DFT results

formula, case, method, remark, +1/0 trap level above the valence band edge of 4H-SiC [eV], 0/-1 trap level above the valence band edge of 4H-SiC [eV]
interstitial H near the interface of SiO2 on the polar faces of 4H-SiC, "7.0 Å into the 4H-SiC from interface 2, the C face, (000-1), of 4H-SiC against SiO2, bonded to 1 C + 1 Si at charge +1, bonded to 4 Si at charge -1", TASK, one site in one model; a metastable level in HSE06; the same calculation in HSE06 missed its lab check, 2.28, 0.70